Calculated properties

ordered AlSe0.5S0.5 (Pmn21), -1% uniaxial strain along [001] by DFT-PBE → total (electronic + ionic) dielectric constant 9.2
Ru3SiGe4 (P3m1) by MS2 → calculated electronic band gap 0.00 eV